Computed values

| compound | symmetry | system | functional | remark | result |
|---|---|---|---|---|---|
| Na2LuMoO4(PO4) | No. 73 | Lu-site Zr (Zr_Lu) | HSE06 | further charges may be stable | (+1/0) thermodynamic transition level above the valence band edge 4.77 eV; (+1/0) thermodynamic transition level below the conduction band edge 0.94 eV |
| Sr2Sc2(B2O5)(BO3)2 | No. 2 | Sr antisite on the Sc site (Sr_Sc) | DD-RSH-CAM | further charges may be stable | (0/−1) thermodynamic transition level above the valence band edge 2.32 eV; (0/−1) thermodynamic transition level below the conduction band edge 6.38 eV |
| BaMo3O10 | P21/c | (001) surface, ending in O over O and Ba | r²SCAN | - | surface energy 0.37 J/m^2 |
| MgCd2Se2S | No. 36 | H at an interstitial site (H_i) | HSE06 | - | (+1/−1) thermodynamic transition level above the valence band edge 2.05 eV; (+1/−1) thermodynamic transition level below the conduction band edge 0.42 eV |